{"compound": "Pd8PtAl2", "space_group": "C2/m", "method": "DFT-r2SCAN", "interband part of Im ε(ω) at a photon energy of 0.5 eV": 95, "interband part of Im ε(ω) at a photon energy of 0.75 eV": 71, "interband part of Im ε(ω) at a photon energy of 1 eV": 53, "interband part of Im ε(ω) at a photon energy of 1.25 eV": 45, "interband part of Im ε(ω) at a photon energy of 1.5 eV": 35, "interband part of Im ε(ω) at a photon energy of 2 eV": 22}